Solute Sn atoms in Nb1 Si2 in P6_222, #180 (Δμi ≤ 0 and vacancy E_f ≥ 0 as the only bounds on the rich limits, no limits from other compounds) was studied in PBEsol on r2SCAN geometries (remark: not checked against measurements), where its equilibrium activation energy of diffusion as an interstitial, from its most stable site (Nb-rich) equals 6.11 eV and its equilibrium activation energy of diffusion as an interstitial, from its most stable site (Si-rich) equals 5.12 eV. Within r²SCAN, solute Ag atoms in B2 Zr1 in P6/mmm, #191 (Δμi ≤ 0 and vacancy E_f ≥ 0 as the only bounds on the rich limits, no limits from other compounds) (remark: not checked against measurements; may not be converged with the cell's size; this route is in doubt) is found to have an equilibrium activation energy of diffusion as an interstitial, from its most stable site (Zr-rich) of 9.63 eV and an equilibrium activation energy of diffusion as an interstitial, from its most stable site (B-rich) of 10.82 eV. Within RPBE on r2SCAN geometries, solute Nb atoms in Si1 Ti1 in Pnma, #62 (Δμi ≤ 0 and vacancy E_f ≥ 0 as the only bounds on the rich limits, no limits from other compounds) (remark: not checked against measurements; this route is in doubt) is found to have an equilibrium activation energy of diffusion as an interstitial, from its most stable site (Ti-rich) of 6.20 eV and an equilibrium activation energy of diffusion as an interstitial, from its most stable site (Si-rich) of 7.68 eV. Solute Ir atoms in Ni3 Si1 in Pm-3m, #221 (Δμi ≤ 0 and vacancy E_f ≥ 0 as the only bounds on the rich limits, no limits from other compounds) was studied in PBEsol on r2SCAN geometries (remark: not checked against measurements), where its equilibrium activation energy of diffusion as an interstitial, from its most stable site (Ni-rich) equals 4.89 eV and its equilibrium activation energy of diffusion as an interstitial, from its most stable site (Si-rich) equals 5.60 eV. Solute Ga atoms in N1 Zr1 in Fm-3m, #225 (Δμi ≤ 0 and vacancy E_f ≥ 0 as the only bounds on the rich limits, no limits from other compounds) was studied in RPBE on r2SCAN geometries (remark: not checked against measurements), where its equilibrium activation energy of diffusion as an interstitial, from its most stable site (Zr-rich) equals 7.43 eV and its equilibrium activation energy of diffusion as an interstitial, from its most stable site (N-rich) equals 8.76 eV. Solute Rh atoms in Nb in Im-3m, #229 was studied in RPBE on r2SCAN geometries (remark: the same calculation in r2SCAN missed its lab check), where its equilibrium activation energy of diffusion as an interstitial, from its most stable site equals 3.37 eV. Solute V atoms in C1 Ti1 in Fm-3m, #225 (Δμi ≤ 0 and vacancy E_f ≥ 0 as the only bounds on the rich limits, no limits from other compounds) was studied in optB86b-vdW on r2SCAN geometries (remark: not checked against measurements), where its equilibrium activation energy of diffusion as an interstitial, from its most stable site (Ti-rich) equals 7.96 eV and its equilibrium activation energy of diffusion as an interstitial, from its most stable site (C-rich) equals 8.82 eV. Within PBEsol on r2SCAN geometries, dissolved Re in RhSi in Pnma (rich limits set by the pure elements or spontaneous vacancies, ignoring other compounds) (remark: not checked against measurements) is found to have an equilibrium activation energy of diffusion as an interstitial, from its most stable site (Rh-rich) of 3.95 eV and an equilibrium activation energy of diffusion as an interstitial, from its most stable site (Si-rich) of 5.72 eV.